RPBE-D3//r²SCAN+rVV10 run on CF4 on an unpassivated Si(100) wafer surface, p(2×2) with buckled dimers, molecular adsorbate, areal density 0.85 nm⁻² (remark: the same calculation in r2SCAN+rVV10 missed its lab check) finished: adsorption energy, negative when adsorption is favourable = -0.12 eV
r²SCAN+rVV10 run on NEt3 adsorbed on α-cristobalite SiO2(101) with 2.4 OSiMe3 and 2.4 OH per nm², molecular adsorbate, areal density 0.61 nm⁻² (remark: not checked against measurements; distant slab atoms move, so it may depend on the cell's size; one of several forms of this termination) finished: adsorption energy, negative when adsorption is favourable = -0.62 eV
rev-vdW-DF2//r²SCAN+rVV10 run on ZrCp(NMe2)3 adsorbed on amorphous HfO2 with 6.7 OH per nm², molecular adsorbate, areal density 0.84 nm⁻² (remark: not checked against measurements; one small patch, and a learned potential made the glass; a bond of the surface opens) finished: adsorption energy, negative when adsorption is favourable = -1.37 eV
RPA@PBEsol//r²SCAN+rVV10 run on BCl3 on the hydroxylated (0001) face of alpha-phase Al2O3 bearing 15.3 bridging OH nm⁻², molecular adsorbate, areal density 0.73 nm⁻² (remark: not checked against measurements; a bond of the surface opens) finished: adsorption energy, negative when adsorption is favourable = -1.22 eV
r²SCAN+rVV10//rev-vdW-DF2 run on MoCl5* on O-precovered Mo(321), 10.8 O nm⁻², cell cross-section 1.11 nm^2 (remark: the same calculation in rev-vdW-DF2 missed its lab check on clean surfaces; the layer rearranges into a higher form than its reference, and a lower one may exist; an adsorbed state may be short-lived; it may split as it lands) finished: surface binding energy of the adsorbate, Eb (negative if bound) = -3.51 eV, coverage-induced change in adsorption energy from the clean surface (positive if weaker) = 4.12 eV
r²SCAN+rVV10//rev-vdW-DF2 run on cyclo-C(CH2CH3)CH2CH2CHCHCH adsorbed on Ru(10-15) (remark: the same calculation in rev-vdW-DF2 missed its lab check) finished: surface binding energy of the adsorbate, Eb (negative if bound) = -3.62 eV, formation energy with CH4(g) and H2(g) as reference states = 5.02 eV